Calculated properties

With r²SCAN, we obtain for tetragonal Cr-Ni-Zn compound CrNi<sub>5</sub>Zn<sub>4</sub> (P4/mmm) a ρλ product along the least favorable axis of 21.9 ×10⁻¹⁶ Ω m².
With r²SCAN, we obtain for tetragonal Sc<sub>2</sub>ZrAlN (scandium zirconium aluminum nitride) (P4/mmm) a ρλ product along the least favorable axis of 17.6 ×10⁻¹⁶ Ω m².
With r²SCAN, we obtain for hexagonal Sr-Ca-Ni-Sn compound SrCaNi<sub>4</sub>Sn<sub>2</sub> (P-6m2) a ρλ product along the least favorable axis of 49.8 ×10⁻¹⁶ Ω m².
With r²SCAN, we obtain for monoclinic Ta-Sn compound Ta<sub>4</sub>Sn (C2/m) a ρλ product along the least favorable axis of 23.9 ×10⁻¹⁶ Ω m².